Calculated properties

- amorphous InGaZnO4 quenched at 3 K/ps, Zn atom (bonded to 4 O; to 5 O without the defect; 3.81 Å from the defect) at an O vacancy holding one H (charge -1; as H on metal; the missing O was bonded to 2 In, 1 Ga and 1 Zn; nearest metals In at 1.3 Å, In at 2.1 Å, Ga at 2.3 Å, Zn at 2.7 Å and Ga at 3.4 Å): LAK on r2SCAN geometries (remark: such values missed their lab check; a learned potential made the glass; metals trap two of the electrons, and in HSE06 such forms are almost never as stable as charge +1) ⁶⁷Zn NMR quadrupolar coupling parameter C_Q -23.7 MHz